Computed values

Compound  Space group  Case  Functional  Result
trigonal AlSiO₃  P3̄1m, #162  +0.5% equibiaxial strain in (0001)  hybrid DFT (HSE06)  computed band gap 6.8 eV
orthorhombic La₂Rh₂PdSn₃  Amm2, #38  +2% equibiaxial strain in (001)  MVS  density of states within about 0.2 eV of the Fermi level 0.687 states/eV per atom
hexagonal ordered NaCdGe₀.₅Sn₀.₅  P6̄m2, #187  -  DFT (r2SCAN)  density of states within about 0.2 eV of the Fermi level 0.310 states/eV per atom
monoclinic ordered Zr₀.₅Ti₀.₅Se₁.₅Te₀.₅  Cm, #8  -3% equibiaxial strain in (100)  TM  computed band gap 0.0 eV